DFT results

outward diffusion of O at the Ru(10-11) surface, the most weakly bound atom of an adsorbed layer of 4.5 O atoms/nm² (3 per cell), with the others left on the surface, from its most stable site 2.15 to 4.3 Å deep to that up to 2.15 Å deep; BEEF-vdW + harmonic transition-state theory on rescaled rev-vdW-DF2 geometries and vibrations (remark: not checked against measurements); decimal logarithm of the rate constant k in reciprocal seconds at 200 °C -1.2; decimal logarithm of the rate constant k in reciprocal seconds at 300 °C 1.3; decimal logarithm of the rate constant k in reciprocal seconds at 400 °C 3.1